I-42d MgGeAs2(001) on I4/mmm Ba2ZrO4(001) was studied in r²SCAN+rVV10, where its work of separation equals 1.06 J m⁻², its closest atomic contact across the interface equals 1.92 Å and its interfacial dipole equals 3.55 eV.

Cm ScAl3N4(010) [wurtzite (11-20)] on Cmcm InVO4(010) was studied in r²SCAN+rVV10, where its work of separation equals 2.26 J m⁻², its closest atomic contact across the interface equals 1.77 Å and its interfacial dipole equals -1.94 eV.